DFT results

r2SCAN run on BaIn (Cmcm) finished: crystal density = 5.74 g/cc, energy relative to competing phases = -26 meV/atom, atomization energy per atom = 2.80 eV/atom, DOS at EF = 0.27 per eV per atom
HSE06 run on CuHg2GaS4 (I-4) finished: calculated smallest direct band-gap energy Eg,dir = 1.02 eV, calculated energy gap including spin-orbit interaction = 1.01 eV